Relaxed structures from a DFT study of these cases:
- C on O's site with added H near the interface of amorphous Al2O3 on amorphous InGaZnO4
- C on O's site near the interface of amorphous Al2O3 on amorphous InGaZnO4

They can include metastable forms and reference structures, such as a clean host or a free molecule. Learned potentials proposed many of the starting structures, and made any amorphous part.

A periodic cell (Al52CGa20HIn20O157Zn20, charge +4, net moment 1 μB), relaxed in r2SCAN:
271
Lattice="11 0 0 0 11 0 0 0 25.6374" pbc="T T T"
O 7.574 9.481 0.244
Ga 8.295 3.76 0.317
O 0.275 9.921 0.274
In 2.594 3.962 0.496
Zn 6.965 0.263 0.673
Zn 3.559 0.521 0.672
O 5.689 7.196 0.68
Ga 5.709 5.314 1.083
O 8.963 5.335 1.121
In 3.565 7.5 1.112
In 9.404 9.08 1.079
O 5.894 3.238 1.187
In 10.933 6.152 1.168
O 1.381 7.714 1.175
O 3.856 5.368 1.389
O 3.12 2.207 1.626
O 9.085 2.663 1.613
Zn 10.988 2.919 1.639
O 3.337 9.805 1.606
O 0.435 0.996 1.768
Zn 1.459 9.633 1.87
O 0.91 4.505 2.221
O 5.837 0.281 2.371
O 8.783 10.616 2.477
Ga 5.76 2.113 2.562
O 9.64 7.56 2.61
O 6.393 5.58 2.897
Zn 8.445 5.837 2.963
Ga 10.358 0.326 3.071
O 4.246 7.704 3.151
Ga 2.824 2.024 3.402
Zn 8.787 2.892 3.478
O 0.392 9.759 3.545
In 4.278 9.887 3.479
O 7.104 2.099 3.875
O 4.569 2.712 3.886
Zn 4.935 4.712 3.911
O 1.028 6.759 3.867
Ga 1.33 4.91 3.985
O 2.931 0.377 4.149
Ga 10.716 8.04 4.053
In 7.346 10.896 4.12
O 9.335 4.527 4.29
In 5.989 7.323 4.33
O 1.661 3.017 4.388
Zn 2.849 7.178 4.381
O 10.069 1.48 4.487
O 5.99 9.387 4.521
O 3.19 5.219 4.62
Zn 1.618 10.276 5.032
O 7.888 6.904 5.055
O 2.949 8.898 5.252
Ga 5.748 2.411 5.433
O 8.733 10.012 5.461
Zn 0.029 2.968 5.567
O 6.11 4.251 5.56
O 0.811 4.835 5.932
O 10.669 8.178 5.905
O 6.54 0.863 5.986
In 8.233 4.99 5.955
O 5.023 6.872 6.209
In 2.76 3.919 6.275
In 9.716 0.519 6.425
O 4.146 2.279 6.567
In 8.597 8.232 6.624
Zn 0.248 6.463 6.72
O 0.777 10.743 6.748
In 3.818 8.319 7.044
O 9.731 2.58 7.054
Zn 2.643 0.826 7.242
O 1.502 2.442 7.166
Zn 5.67 5.388 7.293
O 9.364 6.289 7.389
O 1.714 7.57 7.655
Ga 0.695 9.143 7.703
O 4.023 10.418 7.667
In 6.237 10.78 7.701
O 7.403 4.402 7.816
O 6.959 8.794 7.858
O 8.365 0.404 8.099
O 3.976 4.428 8.095
Ga 4.442 2.598 8.403
In 8.072 2.534 8.495
O 10.033 9.033 8.592
O 6.058 1.841 8.731
In 0.232 2.992 8.697
Zn 8.54 5.495 9.002
O 4.08 8.158 9.178
O 3.228 1.462 9.308
O 5.833 6.046 9.311
O 1.808 9.691 9.286
O 9.498 3.829 9.615
Ga 3.766 9.983 9.616
Zn 2.151 7.593 9.653
In 6.25 8.063 9.693
O 10.84 1.232 9.801
Ga 4.298 5.221 9.799
O 5.659 10.285 9.941
In 9.291 10.868 9.877
O 1.668 3.909 9.997
Ga 9.922 7.903 10.097
Zn 1.432 0.271 10.208
O 8.277 7.025 10.22
O 0.416 6.903 10.355
Zn 6.171 1.163 10.571
O 8.09 1.5 10.587
O 4.469 3.557 10.647
Ga 2.83 2.669 10.767
O 3.151 6.216 10.906
O 9.726 9.38 11.264
In 1.109 5.294 11.488
In 9.382 2.832 11.553
O 3.308 9.739 11.599
O 2.032 1.332 11.678
Zn 7.61 6.212 11.952
O 5.789 8.303 11.984
O 5.285 1.133 12.237
Ga 4.389 7.003 12.172
O 8.226 4.434 12.33
Zn 5.081 10.205 12.307
O 0.079 3.65 12.367
O 5.691 5.736 12.384
Zn 4.971 4.019 12.555
O 10.059 1.201 12.901
Ga 0.865 1.235 13.038
O 3.109 3.676 13.103
Ga 9.816 8.906 13.052
O 8.34 7.699 13.164
Ga 2.377 9.267 13.193
O 0.61 8.361 13.278
O 3.277 7.566 13.437
O 0.884 5.667 13.54
Ga 5.976 2.008 13.655
Ga 6.729 8.38 13.733
O 1.517 10.803 13.943
H 3.348 1.855 14.025
Al 8.11 4.121 14.027
O 6.353 10.166 13.997
O 7.72 2.375 14.055
C 2.897 2.846 14.13
Al 0.272 4.129 14.117
O 1.458 2.595 14.258
Al 0.762 7.09 14.509
O 9.49 9.877 14.562
In 9.198 0.947 14.796
O 9.651 4.025 14.854
O 7.443 5.512 14.922
O 3.211 9.358 15.035
O 5.799 7.624 15.198
O 5.349 1.405 15.328
O 4.12 5.797 15.34
Al 3.676 7.609 15.307
O 3.281 3.369 15.415
O 10.255 7.211 15.422
Al 6.201 10.859 15.626
Al 5.807 5.769 15.748
O 1.994 6.911 15.701
Al 1.996 10.454 15.687
O 0.941 4.28 15.897
Al 8.711 6.443 15.914
Al 2.543 5.193 15.977
Al 9.881 8.92 16.026
O 7.819 0.267 16.242
O 10.5 1.966 16.198
Al 1.24 2.491 16.201
O 2.241 1.078 16.298
O 8.249 8.158 16.338
Al 4.699 2.695 16.384
O 0.486 9.677 16.363
O 5.78 4.08 16.549
Al 9.643 3.519 16.694
O 5.565 9.723 16.773
Al 6.567 8.195 16.939
O 8.898 5.142 17.115
O 8.006 2.805 17.206
O 6.611 6.34 17.336
O 3.971 7.709 17.266
Al 7.226 4.393 17.574
O 2.742 10.201 17.632
Al 7.868 1.144 17.796
O 2.586 5.208 17.765
Al 4.213 9.337 17.846
O 4.269 2.018 17.913
O 1.498 2.624 18.044
Al 0.989 9.595 18.097
Al 2.629 1.065 18.167
Al 2.778 6.889 18.316
O 10.261 3.48 18.44
O 1.397 7.945 18.529
O 6.442 0.543 18.619
Al 1.236 4.361 18.65
O 10.214 9.102 18.562
O 9.343 0.825 18.725
O 6.782 8.489 18.699
O 0.898 0.254 18.832
Al 10.873 1.827 18.838
O 0.126 5.725 18.819
Al 9.459 5.038 19.227
Al 7.224 6.777 19.159
O 7.474 4.744 19.292
O 8.969 6.818 19.307
Al 10.721 7.427 19.262
Al 5.117 1.535 19.486
O 4.56 9.352 19.617
Al 9.482 10.296 19.661
Al 6.38 9.957 19.807
O 3.355 0.901 19.863
O 3.477 6.735 19.93
O 1.918 4.256 20.334
O 5.963 6.388 20.345
O 6.004 2.811 20.448
O 0.477 1.942 20.515
O 7.992 10.21 20.502
Al 0.998 0.194 20.761
Al 6.153 4.627 20.808
Al 4.857 7.762 20.753
O 2.086 9.763 20.83
O 5.567 0.361 20.872
O 9.806 4.695 20.939
O 0.138 7.466 20.98
Al 3.782 10.481 20.96
Al 2.978 5.499 21.081
O 10.453 10.393 21.083
O 6.218 8.79 21.428
Al 1.343 3.043 21.52
O 4.393 4.577 21.64
Al 6.612 1.662 21.836
Al 0.072 5.8 21.845
Al 1.677 8.181 21.786
O 3.627 8.25 22.011
Al 7.598 9.629 22.14
O 1.846 6.295 22.169
O 8.282 2.349 22.254
O 7.201 4.869 22.299
Al 8.881 4.21 22.399
O 2.716 2.465 22.517
O 1.023 0.461 22.551
O 0.474 4.021 22.66
O 3.88 10.942 22.764
Al 4.164 3.388 22.939
Al 10.61 10.248 22.891
O 6.982 0.106 23.004
O 9.067 9.088 22.988
O 5.627 2.415 23.135
O 9.777 5.959 23.083
Al 2.487 0.86 23.33
O 0.768 8.857 23.283
O 5.026 6.437 23.601
Al 6.587 5.77 23.713
Al 4.141 7.905 23.654
Al 9.273 7.476 23.777
Al 5.356 10.83 23.76
Al 8.732 1.742 23.88
O 10.017 0.541 24.197
O 9.332 3.559 24.211
O 7.577 7.178 24.21
O 5.36 9.123 24.257
Al 0.116 3.947 24.352
O 4.083 3.497 24.703
O 2.825 8.037 24.793
O 2.152 0.531 24.983
Al 5.734 2.656 25.027
Al 1.046 8.402 25.032
O 6.704 4.621 25.103
O 5.213 0.82 25.245
O 7.521 1.963 25.182
O 1.006 5.16 25.243
O 10.265 7.671 25.248
Al 6.552 8.228 25.221
O 0.599 2.587 25.363
Al 0.452 0.751 25.523

A periodic cell (Al52CGa20HIn20O157Zn20, charge +3), relaxed in r2SCAN:
271
Lattice="11 0 0 0 11 0 0 0 25.6374" pbc="T T T"
O 7.571 9.489 0.233
Ga 8.307 3.752 0.311
O 0.271 9.92 0.259
In 2.591 3.949 0.514
Zn 6.969 0.263 0.717
Zn 3.562 0.527 0.69
O 5.694 7.194 0.655
Ga 5.704 5.31 1.068
O 8.983 5.326 1.092
In 3.583 7.517 1.101
In 9.402 9.09 1.05
O 5.863 3.246 1.179
In 10.953 6.149 1.165
O 1.397 7.722 1.161
O 3.852 5.38 1.373
O 9.091 2.66 1.614
Zn 10.989 2.908 1.637
O 3.112 2.187 1.677
O 3.303 9.86 1.691
O 0.424 0.983 1.759
Zn 1.431 9.636 1.86
O 0.929 4.483 2.189
O 5.796 0.292 2.392
O 8.739 10.637 2.443
Ga 5.727 2.13 2.559
O 9.593 7.562 2.553
O 6.397 5.594 2.867
Zn 8.436 5.825 2.921
Ga 10.314 0.345 3.05
O 4.291 7.727 3.113
Ga 2.819 2.027 3.461
Zn 8.798 2.917 3.485
O 0.318 9.748 3.493
In 4.225 9.912 3.567
O 0.974 6.734 3.739
O 7.102 2.139 3.816
O 4.562 2.733 3.899
Zn 4.936 4.746 3.909
Ga 1.281 4.897 3.974
Ga 10.659 8.004 4.001
In 7.33 10.941 4.104
Zn 2.81 7.144 4.201
O 9.351 4.569 4.252
In 6.034 7.357 4.287
O 2.908 0.441 4.383
O 1.618 3.033 4.376
O 10.053 1.488 4.474
O 3.166 5.229 4.57
O 5.975 9.426 4.553
O 7.918 6.936 5.035
Zn 1.497 10.19 5
O 2.86 8.84 5.112
Ga 5.76 2.484 5.441
O 6.159 4.302 5.503
O 8.679 10.053 5.492
Zn 0.071 2.957 5.617
O 10.64 8.172 5.823
O 0.799 4.903 5.911
In 8.279 5.02 5.946
O 6.648 0.98 5.954
O 5.067 6.857 6.132
In 2.748 4.032 6.312
In 9.703 0.559 6.429
O 4.173 2.39 6.573
In 8.628 8.246 6.616
Zn 0.263 6.532 6.739
O 0.746 10.769 6.703
Zn 2.763 0.922 6.824
In 3.775 8.243 6.886
O 9.709 2.638 7.035
O 1.496 2.504 7.132
O 4.183 10.377 7.196
Zn 5.679 5.386 7.261
O 9.376 6.317 7.403
O 1.697 7.653 7.638
In 6.346 10.792 7.574
O 7.398 4.441 7.784
Ga 0.739 9.257 7.785
O 7.042 8.832 7.897
O 3.965 4.538 8.009
O 8.4 0.434 8.127
Ga 4.348 2.608 8.505
In 8.037 2.558 8.48
O 10.078 9.082 8.636
O 6.031 1.82 8.652
In 0.212 3.07 8.706
O 3.24 1.125 8.995
Zn 8.512 5.524 9.015
O 4.101 8.318 8.987
Ga 3.784 10.241 9.042
O 1.88 9.802 9.243
O 5.841 6.065 9.313
O 9.403 3.825 9.622
In 6.179 8.082 9.641
O 10.834 1.276 9.746
Zn 2.22 7.77 9.703
Ga 4.286 5.21 9.763
O 1.621 3.987 9.945
O 5.524 10.328 9.9
In 9.319 10.908 9.935
Zn 1.563 0.544 10.009
Ga 9.989 7.96 10.146
O 4.372 3.396 10.31
O 8.353 7.052 10.261
O 0.499 7.006 10.438
Zn 6.093 1.252 10.523
O 8.023 1.491 10.609
O 3.225 6.35 10.759
Ga 2.721 3.02 11.152
O 9.742 9.416 11.328
O 2.135 1.361 11.644
In 9.31 2.8 11.584
In 1.098 5.361 11.598
O 3.157 9.123 11.722
Zn 4.732 10.201 11.831
Zn 8.073 6.338 12.076
Ga 4.109 7.351 12.073
O 5.729 8.365 12.058
O 5.192 1.025 12.193
H 6.047 3.816 12.187
O 0.006 3.627 12.262
O 5.519 5.705 12.269
O 8.23 4.507 12.432
O 2.647 4.211 12.533
C 5.416 4.541 12.728
O 10.062 1.1 12.864
Ga 0.927 1.221 13.028
O 8.281 7.878 13.244
Ga 9.809 9.058 13.154
Ga 2.228 9.068 13.341
O 0.493 8.274 13.446
O 0.438 5.63 13.638
O 3.136 7.266 13.566
Ga 6.123 1.222 13.701
Ga 6.628 8.538 13.776
O 7.578 2.292 13.907
O 1.553 10.735 13.908
Zn 3.879 4.232 13.957
Al 0.178 3.949 14.053
Al 8.041 4.019 14.096
O 6.448 10.357 14.215
O 1.089 2.464 14.334
Al 0.598 6.979 14.68
O 9.522 9.975 14.688
In 9.358 1.089 14.886
O 9.573 3.655 14.865
O 7.463 5.49 14.954
O 3.15 9.221 15.077
O 5.756 7.621 15.204
O 5.372 1.405 15.426
O 4.111 5.717 15.437
Al 3.592 7.496 15.364
O 3.189 3.437 15.702
O 10.183 7.251 15.667
Al 2.016 10.445 15.663
Al 5.834 5.746 15.796
O 1.927 6.767 15.782
Al 6.273 10.94 15.936
Al 1.422 2.477 16.098
O 0.757 4.239 16.05
Al 8.609 6.516 16.074
Al 2.437 5.077 16.171
Al 9.853 8.997 16.174
O 7.934 0.325 16.341
O 2.359 1.019 16.307
Al 4.659 2.719 16.433
O 8.168 8.274 16.358
O 0.533 9.675 16.372
O 10.616 1.861 16.523
O 5.84 4.064 16.591
Al 9.883 3.559 16.723
O 5.526 9.697 16.852
Al 6.524 8.199 16.97
O 8.963 5.122 17.127
O 8.139 2.805 17.269
O 6.713 6.359 17.306
O 3.955 7.637 17.32
Al 7.319 4.323 17.58
O 2.77 10.166 17.686
Al 7.958 1.183 17.886
O 2.564 5.184 17.914
Al 4.191 9.269 17.913
O 4.334 1.989 17.964
O 1.601 2.593 18.058
Al 1.031 9.591 18.084
Al 2.682 1.052 18.174
Al 2.749 6.86 18.403
O 10.371 3.514 18.521
O 10.19 9.1 18.491
O 6.489 0.521 18.617
O 1.401 7.958 18.586
Al 10.94 1.784 18.683
Al 1.197 4.292 18.72
O 6.752 8.448 18.737
O 0.92 0.21 18.836
O 9.377 0.831 18.834
O 0.155 5.742 18.885
Al 9.493 5.044 19.238
Al 7.236 6.75 19.182
O 7.488 4.75 19.293
O 8.977 6.826 19.299
Al 10.727 7.433 19.273
Al 5.149 1.506 19.506
O 4.572 9.319 19.67
Al 9.507 10.278 19.669
Al 6.397 9.926 19.83
O 3.392 0.87 19.891
O 3.477 6.729 20
O 1.9 4.242 20.4
O 5.966 6.363 20.361
O 0.5 1.918 20.458
O 6.035 2.792 20.466
O 8.017 10.148 20.511
Al 1 0.194 20.741
Al 6.163 4.606 20.82
Al 4.87 7.74 20.798
O 5.615 0.338 20.886
O 2.09 9.76 20.859
O 9.79 4.715 20.957
O 0.13 7.474 21.002
Al 3.783 10.454 20.983
Al 2.971 5.471 21.125
O 10.48 10.344 21.087
Al 1.315 2.991 21.529
O 6.235 8.761 21.474
O 4.402 4.553 21.661
Al 6.633 1.65 21.848
Al 0.074 5.79 21.843
Al 1.68 8.18 21.795
O 3.631 8.268 22.034
O 1.839 6.292 22.199
Al 7.617 9.613 22.16
O 8.294 2.341 22.27
O 7.211 4.854 22.311
Al 8.898 4.196 22.415
O 1.015 0.477 22.548
O 2.709 2.452 22.536
O 0.44 3.981 22.661
O 3.895 10.945 22.776
Al 4.162 3.358 22.948
Al 10.626 10.242 22.89
O 7.012 0.101 23.024
O 9.086 9.081 23.009
O 5.628 2.384 23.146
O 9.795 5.942 23.107
Al 2.486 0.845 23.332
O 0.787 8.864 23.293
O 5.04 6.452 23.584
Al 6.594 5.768 23.712
Al 4.157 7.922 23.663
Al 9.29 7.463 23.783
Al 5.374 10.842 23.771
Al 8.727 1.725 23.893
O 10.022 0.537 24.205
O 9.334 3.543 24.23
O 7.59 7.174 24.208
O 5.371 9.135 24.265
Al 0.119 3.944 24.358
O 4.08 3.481 24.712
O 2.846 8.067 24.804
O 2.159 0.516 24.989
Al 5.733 2.647 25.037
Al 1.057 8.403 25.031
O 6.706 4.618 25.101
O 7.518 1.958 25.198
O 1.02 5.16 25.232
O 10.282 7.666 25.247
Al 6.564 8.229 25.211
O 5.216 0.815 25.266
O 0.62 2.584 25.364
Al 0.456 0.75 25.516

A periodic cell (Al52CGa20HIn20O157Zn20, charge +1), relaxed in r2SCAN:
271
Lattice="11 0 0 0 11 0 0 0 25.6374" pbc="T T T"
O 7.574 9.488 0.22
Ga 8.3 3.752 0.311
O 0.278 9.918 0.25
In 2.579 3.944 0.499
Zn 6.952 0.26 0.686
Zn 3.564 0.522 0.682
O 5.709 7.191 0.664
In 9.406 9.087 1.048
Ga 5.696 5.304 1.075
O 8.978 5.318 1.101
In 3.584 7.513 1.083
O 1.392 7.715 1.143
O 5.853 3.233 1.175
In 10.95 6.143 1.171
O 3.842 5.382 1.33
O 3.104 2.19 1.646
O 9.08 2.65 1.605
Zn 10.978 2.894 1.628
O 3.336 9.815 1.628
O 0.421 0.976 1.746
Zn 1.459 9.631 1.848
O 0.932 4.459 2.176
O 5.815 0.285 2.356
O 9.605 7.543 2.535
O 8.779 10.61 2.453
Ga 5.765 2.117 2.565
O 6.391 5.556 2.87
Zn 8.433 5.806 2.947
Ga 10.355 0.311 3.067
O 4.299 7.684 3.095
Ga 2.829 2.009 3.433
Zn 8.825 2.878 3.494
O 0.362 9.721 3.485
In 4.255 9.869 3.524
O 1 6.704 3.699
O 7.13 2.103 3.821
O 4.576 2.693 3.896
Zn 4.965 4.704 3.953
Ga 1.298 4.863 3.965
Ga 10.686 7.977 3.975
In 7.363 10.918 4.109
O 2.905 0.373 4.223
O 9.352 4.542 4.25
Zn 2.828 7.115 4.211
In 6.026 7.321 4.309
O 1.629 2.995 4.369
O 10.077 1.458 4.48
O 6.021 9.386 4.471
O 3.18 5.192 4.562
O 7.91 6.878 5.04
Zn 1.563 10.165 5.008
O 2.921 8.817 5.09
Ga 5.727 2.428 5.475
O 6.165 4.24 5.529
O 8.696 10.038 5.51
Zn 0.084 2.935 5.64
O 10.61 8.115 5.776
O 6.601 0.908 5.936
O 0.805 4.874 5.878
In 8.309 4.972 5.973
O 5.051 6.823 6.141
In 2.754 4.01 6.323
In 9.749 0.519 6.461
O 4.141 2.344 6.589
In 8.647 8.208 6.629
Zn 0.278 6.505 6.728
O 0.789 10.719 6.701
In 3.727 8.182 6.932
Zn 2.692 0.89 6.989
O 9.71 2.601 7.032
O 1.484 2.506 7.158
O 4.18 10.336 7.187
Zn 5.709 5.373 7.282
O 9.4 6.266 7.407
O 1.703 7.619 7.526
In 6.365 10.744 7.59
O 7.421 4.414 7.805
Ga 0.775 9.19 7.816
O 7.035 8.768 7.872
O 3.982 4.525 7.993
O 8.421 0.389 8.132
In 8.067 2.527 8.505
Ga 4.375 2.587 8.526
O 6.055 1.794 8.641
O 10.095 9.012 8.619
In 0.25 3.029 8.782
O 3.271 1.095 9.012
O 4.106 8.297 9.025
Ga 3.825 10.214 9.033
Zn 8.532 5.497 9.056
O 1.906 9.789 9.197
O 5.868 6.033 9.319
O 9.442 3.787 9.634
O 10.952 1.159 9.658
Ga 4.285 5.207 9.748
In 6.186 8.055 9.662
O 5.585 10.292 9.859
O 1.658 4.022 9.963
In 9.368 10.907 9.952
Zn 1.656 0.441 10.164
Ga 10.004 7.918 10.171
Zn 2.358 8.004 10.19
O 4.396 3.394 10.293
O 8.355 7.034 10.272
Zn 6.128 1.193 10.521
O 0.573 7.056 10.511
O 8.056 1.489 10.573
O 3.362 6.351 10.844
Ga 2.772 3.092 11.2
O 9.784 9.408 11.31
In 1.058 5.345 11.633
O 2.913 9.424 11.6
O 2.179 1.444 11.684
In 9.27 2.808 11.664
Zn 4.689 10.089 11.811
O 5.668 8.328 12.044
O 5.184 0.925 12.146
Zn 7.834 6.314 12.127
O 0.064 3.555 12.269
Ga 4.434 6.832 12.298
H 5.873 3.661 12.436
O 8.466 4.567 12.444
O 2.704 4.314 12.555
O 5.875 5.736 12.678
O 10.082 1.06 12.787
Ga 0.92 1.282 13.014
Ga 9.808 9.081 13.143
O 8.272 7.939 13.202
C 5.846 4.332 13.31
Ga 2.249 9.11 13.295
O 0.507 8.299 13.443
O 3.246 7.406 13.502
Ga 6.122 1.221 13.637
O 0.355 5.632 13.648
O 7.666 2.164 13.757
Ga 6.625 8.548 13.753
Zn 3.983 4.133 13.939
O 1.525 10.775 13.889
Al 7.764 4.056 13.996
Al 0.045 3.956 14.072
O 6.427 10.353 14.196
O 0.989 2.479 14.371
Al 0.566 6.999 14.66
O 9.515 10.022 14.669
In 9.334 1.156 14.83
O 9.428 3.611 14.868
O 7.587 5.61 15.014
O 3.108 9.257 15.085
O 5.75 7.651 15.195
Al 3.599 7.534 15.344
O 5.381 1.428 15.381
O 4.103 5.761 15.429
Al 5.866 5.714 15.636
Al 1.961 10.487 15.616
O 3.146 3.447 15.719
O 1.927 6.79 15.713
O 10.2 7.314 15.696
Al 6.273 10.955 15.892
Al 1.394 2.515 16.11
O 0.702 4.272 16.055
Al 2.44 5.104 16.119
Al 8.644 6.557 16.109
Al 9.831 9.054 16.151
O 7.92 0.368 16.328
O 2.32 1.038 16.303
Al 4.661 2.748 16.385
O 8.166 8.312 16.394
O 0.504 9.73 16.381
O 10.586 1.881 16.57
O 5.835 4.087 16.564
Al 9.821 3.572 16.712
O 5.526 9.729 16.841
Al 6.494 8.191 16.942
O 8.978 5.167 17.194
O 8.1 2.86 17.312
O 6.681 6.364 17.312
O 3.931 7.686 17.307
Al 7.282 4.404 17.562
O 2.763 10.21 17.725
Al 7.941 1.22 17.87
O 4.342 2.003 17.926
O 2.526 5.226 17.875
Al 4.185 9.31 17.894
O 1.597 2.619 18.059
Al 1.022 9.627 18.079
Al 2.678 1.085 18.151
Al 2.731 6.893 18.369
O 10.367 3.546 18.523
O 10.184 9.134 18.515
O 6.487 0.542 18.629
Al 10.919 1.81 18.648
O 1.385 7.989 18.576
Al 1.17 4.325 18.683
O 6.707 8.468 18.728
O 0.892 0.235 18.846
O 9.348 0.866 18.844
O 0.145 5.782 18.909
Al 9.474 5.077 19.203
Al 7.206 6.774 19.161
O 7.45 4.786 19.3
O 8.951 6.863 19.309
Al 10.704 7.473 19.27
Al 5.146 1.541 19.479
O 4.555 9.359 19.666
Al 9.495 10.315 19.666
Al 6.385 9.957 19.806
O 3.386 0.927 19.88
O 3.464 6.754 19.969
O 1.893 4.262 20.371
O 5.952 6.4 20.374
O 0.478 1.941 20.454
O 6.021 2.819 20.46
O 8.003 10.154 20.503
Al 0.975 0.223 20.736
Al 6.164 4.637 20.797
Al 4.851 7.775 20.77
O 5.6 0.369 20.88
O 9.765 4.741 20.936
O 2.086 9.797 20.867
O 0.11 7.515 21.003
Al 3.775 10.511 20.954
Al 2.959 5.494 21.09
O 10.456 10.374 21.095
Al 1.309 3.018 21.501
O 6.205 8.793 21.481
O 4.388 4.581 21.648
Al 6.618 1.673 21.831
Al 0.053 5.814 21.808
Al 1.672 8.199 21.783
O 3.611 8.247 22.028
Al 7.604 9.624 22.146
O 1.817 6.3 22.168
O 8.285 2.351 22.258
O 7.202 4.862 22.307
Al 8.892 4.208 22.395
O 2.698 2.471 22.52
O 1 0.493 22.551
O 0.419 3.988 22.641
O 3.884 10.957 22.763
Al 4.154 3.379 22.928
Al 10.615 10.253 22.887
O 7.003 0.113 23.016
O 9.07 9.089 23.003
O 5.622 2.408 23.134
O 9.789 5.954 23.092
Al 2.477 0.864 23.32
O 0.777 8.876 23.288
O 5.033 6.446 23.616
Al 6.588 5.765 23.713
Al 4.149 7.914 23.651
Al 5.363 10.838 23.75
Al 9.282 7.472 23.772
Al 8.716 1.731 23.881
O 10.006 0.538 24.204
O 9.321 3.551 24.22
O 7.585 7.173 24.202
Al 0.107 3.946 24.34
O 5.36 9.133 24.262
O 4.069 3.484 24.695
O 2.834 8.056 24.784
O 2.159 0.528 24.979
Al 5.721 2.651 25.026
Al 1.049 8.399 25.021
O 6.701 4.615 25.102
O 5.206 0.817 25.238
O 7.508 1.96 25.185
O 1.004 5.159 25.222
O 10.273 7.667 25.237
Al 6.559 8.227 25.207
O 0.604 2.583 25.346
Al 0.453 0.748 25.509
